| formula | space group | case | functional | shortest S-W distance [Å] | distance of S from the nearest ideal W site [Å] | length of S's hop [Å] |
|---|---|---|---|---|---|---|
| W | Pm-3n | S migration by the interstitial mechanism, at the highest saddle for diffusion in three dimensions, S next to 5 W | r²SCAN | 2.14 | 1.56 | 2.53 |